When AsCl5 in C2/m (at 1.5 gigapascals) is calculated with PET-OMAD-S+D3(BJ) (machine-learned potential), the volume is 22.9 Å3/atom.